{"formula": "ZrCrTa2C4", "sg": "C2/m", "xc": "HSEsol", "density of states within about 0.4 eV of the Fermi level [states/eV per atom]": 0.158, "spin polarisation near the Fermi level [%]": -28.77, "largest spin moment on one atom [μB]": 2.606}
{"formula": "Al2NiO4", "sg": "I41/amd", "case": "substitutional Hf on the Ni site, 1 out of 4", "xc": "rMS-RPBEl", "density of states within about 0.4 eV of the Fermi level [states/eV per atom]": 0.180, "spin polarisation near the Fermi level [%]": -99.96, "net spin moment of the cell [μB]": 4, "largest spin moment on one atom [μB]": 1.318}